Computed values

According to PBEsol, a neutral I-on-Br antisite defect (5-fold site) in Cs2ThBr5I (I4mm) (relative to the pure elements, supercell of 36 atoms) has an energy of formation of 0.5 eV.
According to HSE12s, SrScPt2Zn (I-4m2) has a calculated band gap Eg of 0.0 eV.
According to r2SCAN, the (010) surface plane of YSc5S6 (C2/m) (5.5 Å thick film) has a nearest-neighbor distance averaged over all atoms of 2.552 Å, a z_max − z_min of the slab's atomic positions of 3.900 Å and a shortest interatomic distance of 2.456 Å.
According to BEEF-vdW, the (010) surface plane of SrCuMnSe3 (P2_1/m) (7.8 Å thick film) (remark: doubtful: it includes the strain energy of another functional's geometry) has an E_surf of 0.4 J/m².
At the r2SCAN level, a substitutional vanadium atom in fcc Au (substitution level 1/27) shows a density of states within about 0.4 eV of the Fermi energy of 0.385 states/eV per atom, a spin polarization P close to the Fermi level of 24.97 % and a maximum site-projected spin moment of 2.702 Bohr magnetons.
At the r2SCAN level, the (10-10) surface of FeAl6Si2 (P-62m) (5.8 Å film) shows a net magnetization of 0.2 Bohr magnetons per atom.
At the r2SCAN level, Sb substituting for Ge (site 9 of 9) in Sn7Ge9 (P1) (1 in 18) shows a lattice constant a of 4.333 Å, a b of 7.469 Å, a unit cell dimension c of 14.80 Å, an average bond length at the dopant site (4 nearest neighbors) of 2.817 Å and a relative variation of the volume per atom of 1.970 %.
According to MACE-MPA-0+D3(BJ) (machine-learned potential), ZnSbI (P2_1/m) has an average volume per atom of 33 Å³ per atom.
At the EAM (force field) level, the (100) surface plane of Au5Ag4 (I4/mmm) (8.6 Å thick film) shows an E_surf of 1.2 J/m².
At the HSE06 level, BaNiSi (P4/nmm) shows a density of states within about 0.2 eV of the Fermi energy of 0.483 states/eV per atom.
At the PBEsol level, a Ni dopant on a Ru site (next to 7 Al, 6 Ru and 1 Ta) in TaRu6Al5 (C2/m) (substitution level 1/18) shows an energy of substitution of -0.2 eV.
At the LDA level, the (001) surface plane of IrAsTe (P2_1/c) (12.4 Å thick film) shows a calculated minimum direct band gap of 0.205 eV.
According to HSE06, a neutral Hf-site vacancy (site 4 of 4) in VHf4TaC6 (P1) (relative to the pure elements, supercell of 36 atoms) (remark: doubtful: it includes the strain energy of another functional's geometry) has an energy of formation of 8.1 eV.
According to PBEsol, a neutral Ca-site vacancy in β-CaB2H8 (P4_2/m) (periodic cell with 44 atoms) has an average displacement of first-nearest-neighbor atoms away from the defect site of -0.056 Å and a greatest distance moved by any host atom of 0.871 Å.
According to r²SCAN+rVV10, a Cr dopant on a Pt site in Sn3PtS7Te (R3m) (substitution level 1/4) has an energy of substitution of -1.1 eV.
According to TASK, a P dopant on a Se site in a sheet of Ta2BSe2 (substitution level 1/14) has a density of states within about 0.4 eV of the Fermi energy of 0.278 states/eV per atom.